formula	functional	remark	result
tetragonal ZrAl₃(001)/cubic BaSnO₃(110) Schottky contact, fit 2	r²SCAN+rVV10 with HSE06 band edges	this method failed a lab check: a barrier's change between two metals on one substrate	n-type SBH -0.238 eV; p-type SBH 2.82 eV
InAs₀.₄₃₇₅P₀.₅₆₂₅–In₀.₇₅Al₀.₂₅P heterointerface grown on InP(001)	HSE06 + spin-orbit coupling	-	conduction band step from InAs₀.₄₃₇₅P₀.₅₆₂₅ to In₀.₇₅Al₀.₂₅P 0.533 eV; valence band step from In₀.₇₅Al₀.₂₅P to InAs₀.₄₃₇₅P₀.₅₆₂₅ 0.330 eV; calculated Eg(InAs₀.₄₃₇₅P₀.₅₆₂₅) 0.896 eV; calculated Eg(In₀.₇₅Al₀.₂₅P) 1.76 eV